DFT results

Formula  Case  Method  Remark  Isotropic ⁴⁵Sc hyperfine coupling constant A_iso [MHz]  ⁴⁵Sc dipolar hyperfine coupling constant T (A_∥ = a_iso + 2T) [MHz]
4H-SiC  Mg on the Si site neighboring Sc on the Si site, 4H polytype, charge +1, spin 2, on the hexagonal site of Si and the quasi-cubic site of Si, about Cs symmetry, nucleus: Sc with 5 C at 2.09 to 2.87 Å, part of the defect, 2.16 Å from the atom with the most spin  HSE  transition-metal guests' couplings missed their lab check; the ground state is unsure  25.0  7.77
AlN  Sc on the Al site neighboring the N self-interstitial, charge 0, spin 1/2, about Cs symmetry, nucleus: Sc with 6 N at 2.03 to 2.78 Å, part of the defect, 2.08 Å from the atom with the most spin  PBEsol on HSE06 geometries  transition-metal guests' couplings missed their lab check  -10.2  0.66